Q: What does r2SCAN give for Si: silicon with 1 C and 1 P added, and 3 Si removed, in charge state +1, structure b857c0?
A: The total energy change from the initial state is -0.79 eV.